Calculated properties

Ba2HfZrSn4O14 (space group C2); DFT-r2SCAN; mixing enthalpy with respect to C2 BaZrSn2O7 and C2 BaHfSn2O7: 0.180 meV/atom